Calculated properties

formula & space group & system & functional & remark & result \\
\hline
monoclinic HfO2 & P21/c & S on O's site next to Zr on Hf's site, charge -1, spin 1/2, on the O site with 3 Hf at a mean 2.08 Å, about C1 symmetry, nucleus: O with 3 Hf at 2.13 to 2.25 Å and 1 Zr at 2.18 Å, 2.18 Å from the atom with the most spin & HSE06 & - & isotropic ¹⁷O HFCC 1.18 MHz; ¹⁷O anisotropic HFCC A$_{aniso}$ (A∥ = A$_{iso}$ + 2A_aniso) -6.20 MHz; nuclear quadrupole coupling constant of ¹⁷O -0.50 MHz; η 0.25; N↑ − N↓ in the atom's Voronoi cell 0.069 electrons; local p-channel spin population (PAW-sphere projection) 0.014 electrons \\
alpha-Al2O3 & R-3c & C on Al's site next to a vacancy of Al, charge +2, spin 2, about C1 symmetry, nucleus: O with 3 Al at 1.87 to 1.94 Å, 9.35 Å from the atom with the most spin, mean of 2 alike & r²SCAN on HSE06 geometries & the ground state is unsure; in a test radical the isotropic part was over 25% off the all-electron value & isotropic ¹⁷O HFCC -21.7 MHz; ¹⁷O anisotropic HFCC A$_{aniso}$ (A∥ = A$_{iso}$ + 2A_aniso) -27.0 MHz \\